First-principles data

## AlN (space group P63/mmc)
GW (G₀W₀@PBE) results
calculated band gap: 3.3 eV
experiment: AlN (wurtzite, P63mc): band gap = 6.3 eV (298 K)